PbAl2S4 [I-4] by r²SCAN+rVV10 → heat of formation -1.08 eV atom⁻¹
Zn3SCl4 [I-4m2] by r²SCAN+D4 → heat of formation -1.30 eV atom⁻¹
Tl4BeO2F2 [C2] by r²SCAN → heat of formation -1.62 eV atom⁻¹
KYGe4 [P-3m1] by r²SCAN → heat of formation -0.43 eV atom⁻¹
CsGaSbBr7 [Cm] by r²SCAN+rVV10 → heat of formation -1.09 eV atom⁻¹
Li2Si [R-3m] by r²SCAN+rVV10 → heat of formation -0.23 eV atom⁻¹
Zr3Ru3As2P [P-62m] by r²SCAN → heat of formation -1.04 eV atom⁻¹
Sr7Tl6I2 [I4/mmm] by r²SCAN+rVV10 → heat of formation -0.78 eV atom⁻¹
Cu2GaCrO4 [P-3m1] by r²SCAN+rVV10 → heat of formation -1.67 eV atom⁻¹
Al4P2S3 [Cmc2_1] by HSE → heat of formation -0.98 eV atom⁻¹
Na2LiBP2 [P2_1/c] by r²SCAN+rVV10 → heat of formation -0.50 eV atom⁻¹
antiperovskite Sc3TlC by r²SCAN → heat of formation -0.76 eV atom⁻¹
ThNi4Ge12 [Im-3] by r²SCAN → heat of formation -0.18 eV atom⁻¹
joséite-B (Bi4Te2S) by r²SCAN+rVV10 → heat of formation -0.23 eV atom⁻¹
K2AuSb [Cmcm] by GGA-PBEsol → heat of formation -0.47 eV atom⁻¹
NaGeI3 [R3c] by r²SCAN+rVV10 → heat of formation -0.73 eV atom⁻¹
NaAsTe2 [Pc] by r²SCAN+rVV10 → heat of formation -0.41 eV atom⁻¹
OsP3 [P-1] by r²SCAN → heat of formation -0.36 eV atom⁻¹
Na3Li3Sc2F12 [Ia-3d] by r²SCAN → heat of formation -3.57 eV atom⁻¹
Sr2CuSbI2 [R3m] by r²SCAN+rVV10 → heat of formation -1.34 eV atom⁻¹
Ru3Rh3Sn2B [P-62m] by GGA-PBE → heat of formation -0.07 eV atom⁻¹
IrSi3P3 [Cm] by r²SCAN+rVV10 → heat of formation -0.53 eV atom⁻¹
Ge2TeSe [R3m] by r²SCAN+D4 → heat of formation -0.13 eV atom⁻¹
RbAgCrO4 [Cmcm] by r²SCAN+rVV10 → heat of formation -1.65 eV atom⁻¹
TcPdAl2 [Fm-3m] by GGA-PBE → heat of formation -0.62 eV atom⁻¹
Pb2TeS [R-3m] by r²SCAN+rVV10 → heat of formation -0.56 eV atom⁻¹
cesium aluminum hydride [I4_1/amd] by r²SCAN+rVV10 → heat of formation -0.30 eV atom⁻¹ [experiment: CsAlH4 (phase not stated): formation enthalpy -165 kJ/mol (298 K)]
Ag3BiO3 [I4_1] by r²SCAN → heat of formation -0.56 eV atom⁻¹
SiB3N3H4 [Cm] by r²SCAN+rVV10 → heat of formation -0.75 eV atom⁻¹
FeSbTe [P2_1/c] by r²SCAN → heat of formation 0.02 eV atom⁻¹
Tc3BeAlSi4 [Imm2] by r²SCAN → heat of formation -0.58 eV atom⁻¹
CH3Cl [Cmc2_1] by r²SCAN+rVV10 → heat of formation -0.32 eV atom⁻¹